First-principles data

At the r2SCAN+rVV10 level, Ta3Ge2Si4 (C2, no. 5) shows a DOS near EF (about ±0.2 eV) of 0.352 states/eV per atom.

According to rev-vdW-DF2, a sheet of TiPtSe3Te (Cm) (2 layers) has a DOS near EF (about ±0.2 eV) of 0.232 states/eV per atom.

According to r2SCAN meta-GGA, CaF2-type cobalt disilicide has a DOS near EF (about ±0.2 eV) of 0.320 states/eV per atom and a ⟨vF⟩ of 7.922 10⁵ m/s.

According to SCAN, TaP (tantalum phosphide) (P-6m2, no. 187) has a DOS near EF (about ±0.2 eV) of 0.139 states/eV per atom.

At the r2SCAN+rVV10 level, intermetallic Mn3Ir (P63/mmc, no. 194) shows a DOS near EF (about ±0.2 eV) of 1.029 states/eV per atom.

At the DFT (PBEsol) level, the (11-20) surface of TiNiSi4 (R-3m) (5.5 Å film) shows a DOS near EF (about ±0.2 eV) of 0.586 states/eV per atom.

According to DFT (PBEsol), an intermetallic RuCoAl2(110) slab (P4/mmm, no. 123) (6.2 Å thick layer) has a DOS near EF (about ±0.2 eV) of 1.077 states/eV per atom.

According to DFT (PBEsol), a (001) slab of FeB (iron monoboride) (Pnma, no. 62) (7.9 Å thick layer) has a DOS near EF (about ±0.2 eV) of 0.666 states/eV per atom, a spin polarization around the Fermi energy of -46.78 % and a highest spin moment of any atom of 1.792 Bohr magnetons.

According to PBE+D3, the (001) surface of rock-salt InN (Fm-3m) (11.8 Å film) (remark: doubtful) has a DOS near EF (about ±0.2 eV) of 0.093 states/eV per atom.

At the r2SCAN meta-GGA level, an intermetallic RuCoNiAl(110) slab (F-43m, no. 216) (4.1 Å thick layer) shows a DOS near EF (about ±0.2 eV) of 0.861 states/eV per atom, a spin polarization around the Fermi energy of -41.47 % and a highest spin moment of any atom of 1.807 Bohr magnetons.

According to DFT (PBEsol), Fe2RhCo (P4/mmm) has a DOS near EF (about ±0.2 eV) of 0.811 states/eV per atom, a ⟨vF⟩ of 2.944 10⁵ m/s, a spin polarization around the Fermi energy of -63.64 %, an arithmetic mean of the Voigt and Reuss shear moduli of 91.61 GPa, an E_VRH of 241.8 GPa and a c11 of 300.3 GPa.

According to r2SCAN meta-GGA, a (001) thin film of NiSi (nickel monosilicide) (≈8 Å thick, Si → Al substitution at the outermost Si sites) has a DOS near EF (about ±0.2 eV) of 0.351 states/eV per atom.

At the DFT (PBE) level, the (001) surface of Cu2Sb (P4/nmm) (6.1 Å film) shows a DOS near EF (about ±0.2 eV) of 0.371 states/eV per atom.

According to optB88-vdW, a CuAu-type NaBi(110) slab (12.2 Å thick layer) has a DOS near EF (about ±0.2 eV) of 0.584 states/eV per atom.

At the DFT (PBE) level, a (110) slab of Zr2TiN3 (zirconium titanium nitride) (I4/mmm, no. 139) (9.0 Å thick layer) shows a DOS near EF (about ±0.2 eV) of 0.464 states/eV per atom.

At the DFT-LDA level, a (101) slab of MnSn2 (manganese distannide) (I4/mcm, no. 140) (4.1 Å thick layer) shows a DOS near EF (about ±0.2 eV) of 0.664 states/eV per atom, a spin polarization around the Fermi energy of -12.86 % and a highest spin moment of any atom of 2.603 Bohr magnetons.

According to DFT (PBEsol), TiCrN2 (titanium chromium nitride) (P4/mmm, no. 123) has a DOS near EF (about ±0.2 eV) of 0.394 states/eV per atom, a ⟨vF⟩ of 4.922 10⁵ m/s, a spin polarization around the Fermi energy of 3.06 % and a highest spin moment of any atom of 2.288 Bohr magnetons.

According to optB86b-vdW, a two-dimensional (2D) nanosheet of TaSSe (P63mc, no. 186) (1 layer thick) has a DOS near EF (about ±0.2 eV) of 0.802 states/eV per atom.

At the DFT (PBEsol) level, an intermetallic Ni3Fe(100) slab (I4/mmm, no. 139) (3.5 Å thick layer) shows a DOS near EF (about ±0.2 eV) of 1.225 states/eV per atom, a spin polarization around the Fermi energy of -67.47 % and a highest spin moment of any atom of 2.968 Bohr magnetons.

At the DFT-LDA level, HfZr5Au2Ag (Fmm2) shows a DOS near EF (about ±0.2 eV) of 0.608 states/eV per atom.

According to DFT (PBE), the (10-10) surface of NiAl (R-3m) (6.3 Å film) has a DOS near EF (about ±0.2 eV) of 0.634 states/eV per atom.

At the PBE+D3(BJ) level, TiSnSe4 (P2/m) shows a DOS near EF (about ±0.2 eV) of 0.294 states/eV per atom.

According to DFT (PBEsol), a Co2Si-type dinickel germanide(010) slab (7.6 Å thick layer) has a DOS near EF (about ±0.2 eV) of 0.630 states/eV per atom.

At the DFT (PBEsol) level, the (100) surface of MnP (Pnma) (7.7 Å film) shows a DOS near EF (about ±0.2 eV) of 0.845 states/eV per atom, a spin polarization around the Fermi energy of -7.59 % and a highest spin moment of any atom of 2.106 Bohr magnetons.

According to DFT (PBEsol), a (100) slab of TiVO4 (titanium vanadium oxide) (Cmmm, no. 65) (9.7 Å thick layer) has a DOS near EF (about ±0.2 eV) of 0.347 states/eV per atom, a spin polarization around the Fermi energy of 91.70 % and a highest spin moment of any atom of 0.974 Bohr magnetons.

At the r2SCAN meta-GGA level, Co2NiSi6 (cobalt nickel silicide) (P-3m1, no. 164) shows a DOS near EF (about ±0.2 eV) of 0.219 states/eV per atom.

According to r2SCAN meta-GGA, an intermetallic PdNi5(001) slab (P2/m, no. 10) (12.2 Å thick layer) has a DOS near EF (about ±0.2 eV) of 1.199 states/eV per atom, a spin polarization around the Fermi energy of -75.57 % and a highest spin moment of any atom of 0.866 Bohr magnetons.

At the DFT (PBE) level, hexagonal tungsten mononitride (P-6m2, no. 187) shows a DOS near EF (about ±0.2 eV) of 0.514 states/eV per atom and a ⟨vF⟩ of 7.074 10⁵ m/s.

At the DFT (PBEsol) level, a trigonal barium disilicide(11-20) slab (8.1 Å thick layer) shows a DOS near EF (about ±0.2 eV) of 0.386 states/eV per atom.

At the DFT (PBEsol) level, a D023 zirconium trialuminide(100) slab (8.0 Å thick layer) shows a DOS near EF (about ±0.2 eV) of 0.517 states/eV per atom.

At the r2SCAN meta-GGA level, a L10 NiCu(110) slab (14.0 Å thick layer) shows a DOS near EF (about ±0.2 eV) of 1.290 states/eV per atom.

At the DFT (PBE) level, a (11-20) slab of NiSi2 (nickel disilicide) (P-3m1, no. 164) (7.1 Å thick layer) (remark: doubtful) shows a DOS near EF (about ±0.2 eV) of 0.327 states/eV per atom.